DFT results

NiAl (space group Pm-3m), free-standing 1.07 nm thick (111) film, 13 atomic layers, both faces Al-terminated, with 7.1 O atoms/nm² adsorbed in an ordered layer on the top face by r²SCAN (remark: not checked against measurements) => adsorption energy per O atom (against ½ O2, negative if bound, without zero-point energy) -2.97 eV
Al3Sc (space group Pm-3m), free-standing 1.18 nm thick (111) film, 5 atomic layers, with 3.5 O atoms/nm² adsorbed in an ordered layer on the top face by PBEsol on rescaled r2SCAN geometries (remark: not checked against measurements) => adsorption energy per O atom (against ½ O2, negative if bound, without zero-point energy) -4.65 eV
RuAl (space group Pm-3m), free-standing 0.75 nm thick (100) film, 5 atomic layers, both faces Al-terminated, with 5.6 O atoms/nm² adsorbed in an ordered layer on the top face by r²SCAN (remark: not checked against measurements) => adsorption energy per O atom (against ½ O2, negative if bound, without zero-point energy) -3.15 eV
cubic iridium (space group Fm-3m), self-supporting film (orientation (100), thickness 0.77 nm), slab of 4 atomic layers, ordered O adlayer (6.7 atoms/nm²) on the top surface by RPBE on rescaled r2SCAN geometries (remark: not checked against measurements) => adsorption energy per O atom (against ½ O2, negative if bound, without zero-point energy) -1.74 eV
cubic cobalt monosilicide (space group P213), self-supporting film (orientation (100), thickness 0.66 nm), film of 12 atomic layers, two mixed Co/Si surfaces cut 0.87 Å above the underlying Co/Si layer, top surface covered with an ordered oxygen adlayer of 5.2 atoms nm⁻² by PBEsol on rescaled r2SCAN geometries (remark: not checked against measurements) => adsorption energy per O atom (against ½ O2, negative if bound, without zero-point energy) -2.75 eV
cubic rhodium aluminide (space group Pm-3m), self-supporting film (orientation (110), thickness 0.63 nm), slab of 3 atomic layers, ordered O adlayer (8 atoms/nm²) on the top surface by PBEsol on rescaled r2SCAN geometries (remark: not checked against measurements) => adsorption energy per O atom (against ½ O2, negative if bound, without zero-point energy) -3.00 eV
tetragonal molybdenum disilicide (space group I4/mmm), self-supporting film (orientation (001), thickness 0.78 nm), 6 atomic layers, Si termination top and bottom, bulk-truncated d12(Si–Mo) = 1.29 Å, ordered O adatoms (9.7 nm⁻²) on the top face only by PBEsol on rescaled r2SCAN geometries (remark: not checked against measurements; partly reconstructed from the ideal cut) => adsorption energy per O atom (against ½ O2, negative if bound, without zero-point energy) -3.03 eV
hexagonal ruthenium (space group P63/mmc), self-supporting film (orientation (0001), thickness 2.99 nm), slab of 14 atomic layers, ordered O adlayer (7.9 atoms/nm²) on the top surface by r²SCAN (remark: not checked against measurements) => adsorption energy per O atom (against ½ O2, negative if bound, without zero-point energy) -2.84 eV
MoP (space group P-6m2), free-standing 1.11 nm thick (0001) film, 7 atomic layers, both faces Mo-terminated, with 5.5 O atoms/nm² adsorbed in an ordered layer on the top face by PBEsol on rescaled r2SCAN geometries (remark: not checked against measurements) => adsorption energy per O atom (against ½ O2, negative if bound, without zero-point energy) -4.40 eV
WSi2 (space group I4/mmm), free-standing 0.68 nm thick (110) film, 3 atomic layers, with 5.6 O atoms/nm² adsorbed in an ordered layer on the top face by r²SCAN (remark: not checked against measurements) => adsorption energy per O atom (against ½ O2, negative if bound, without zero-point energy) -3.25 eV
cubic rhodium (space group Fm-3m), self-supporting film (orientation (111), thickness 1.1 nm), slab of 5 atomic layers, ordered O adlayer (8 atoms/nm²) on the top surface by PBEsol on rescaled r2SCAN geometries (remark: not checked against measurements) => adsorption energy per O atom (against ½ O2, negative if bound, without zero-point energy) -2.10 eV
tetragonal niobium arsenide (space group I41md), self-supporting film (orientation (001), thickness 0.59 nm), asymmetric slab of 4 atomic layers, ordered O adlayer (8.3 atoms/nm²) on the Nb-terminated top surface by r²SCAN (remark: not checked against measurements; for the clean film: magnetic here, unlike the bulk, perhaps spuriously) => adsorption energy per O atom (against ½ O2, negative if bound, without zero-point energy) -4.17 eV
TiSi2 (space group Fddd), free-standing 1.7 nm thick (001) film, with a the shortest axis and c the longest, 8 atomic layers, with 5.1 O atoms/nm² adsorbed in an ordered layer on the top face by RPBE on rescaled r2SCAN geometries (remark: not checked against measurements) => adsorption energy per O atom (against ½ O2, negative if bound, without zero-point energy) -3.15 eV
cubic nickel disilicide (space group Fm-3m), self-supporting film (orientation (111), thickness 1.24 nm), 12 atomic layers, Si termination top and bottom, bulk-truncated d12(Si–Ni) = 0.78 Å, ordered O adatoms (8 nm⁻²) on the top face only by r²SCAN (remark: not checked against measurements) => adsorption energy per O atom (against ½ O2, negative if bound, without zero-point energy) -2.35 eV
Al (space group Fm-3m), free-standing 0.69 nm thick (111) film, 3 atomic layers, with 7.3 O atoms/nm² adsorbed in an ordered layer on the top face by RPBE on rescaled r2SCAN geometries (remark: not checked against measurements) => adsorption energy per O atom (against ½ O2, negative if bound, without zero-point energy) -4.27 eV
Cu (space group Fm-3m), free-standing 1.07 nm thick (100) film, 6 atomic layers, with 7.8 O atoms/nm² adsorbed in an ordered layer on the top face by r²SCAN (remark: not checked against measurements) => adsorption energy per O atom (against ½ O2, negative if bound, without zero-point energy) -2.05 eV